| crystal | symmetry | system | theory | remark | γ_surf [J/m^2] |
|---|---|---|---|---|---|
| ordered WGe0.5Si1.5(010) slab | Cmmm, No. 65 | d_slab = 11.9 Å | GGA-PBE | doubtful: it includes the strain energy of another functional's geometry | 2.10 |
| HfVO4 | Cmmm | (010) surface, 6.6 Å film | r²SCAN | - | 0.75 |